Simulation summary

[GFN1-xTB (tight binding)] Bi4TeSe2 [C2/m]: mixing energy relative to Bi4Te3 and Bi4Se3 in the R-3m structure = 1.855 meV per atom